DFT results

rVV10 run on ZrTiP2Cl2 (Pm) finished: enthalpy of formation = -1.15 eV atom⁻¹
GGA-PBE run on tetragonal ordered Hf0.2Zr0.4Ti0.4N (I4/mmm) finished: enthalpy of formation = -1.70 eV atom⁻¹
r²SCAN run on monoclinic ordered Hf0.25Zr0.5Ti0.25Si (Pm) finished: enthalpy of formation = -0.89 eV atom⁻¹
GGA-PBEsol run on monoclinic PtPdGeSi (P2_1/m) finished: enthalpy of formation = -0.62 eV atom⁻¹